DFT results

[r2SCAN+SOC] PrBO3 (Pnma), holes: Seebeck coefficient at 600 K and a carrier concentration of 1e+18 cm⁻³ = 722 μV/K, Seebeck coefficient at 600 K and a carrier concentration of 1e+19 cm⁻³ = 524 μV/K, Seebeck coefficient at 600 K and a carrier concentration of 1e+20 cm⁻³ = 327 μV/K, Seebeck coefficient at 600 K and a carrier concentration of 1e+21 cm⁻³ = 143 μV/K
[r2SCAN+SOC] BaSnGe3O9 (P-6c2), holes: Seebeck coefficient at 600 K and a carrier concentration of 1e+18 cm⁻³ = 779 μV/K, Seebeck coefficient at 600 K and a carrier concentration of 1e+19 cm⁻³ = 581 μV/K, Seebeck coefficient at 600 K and a carrier concentration of 1e+20 cm⁻³ = 382 μV/K, Seebeck coefficient at 600 K and a carrier concentration of 1e+21 cm⁻³ = 183 μV/K
[HSE06+SOC] W3MoSe8 (P-6m2), holes: Seebeck coefficient at 600 K and a carrier concentration of 1e+18 cm⁻³ = 616 μV/K, Seebeck coefficient at 600 K and a carrier concentration of 1e+19 cm⁻³ = 418 μV/K, Seebeck coefficient at 600 K and a carrier concentration of 1e+20 cm⁻³ = 225 μV/K, Seebeck coefficient at 600 K and a carrier concentration of 1e+21 cm⁻³ = 62 μV/K
[r2SCAN+SOC] Pb2MgWO6 (Fm-3m), electrons: Seebeck coefficient at 600 K and a carrier concentration of 1e+18 cm⁻³ = -714 μV/K, Seebeck coefficient at 600 K and a carrier concentration of 1e+19 cm⁻³ = -516 μV/K, Seebeck coefficient at 600 K and a carrier concentration of 1e+20 cm⁻³ = -323 μV/K, Seebeck coefficient at 600 K and a carrier concentration of 1e+21 cm⁻³ = -157 μV/K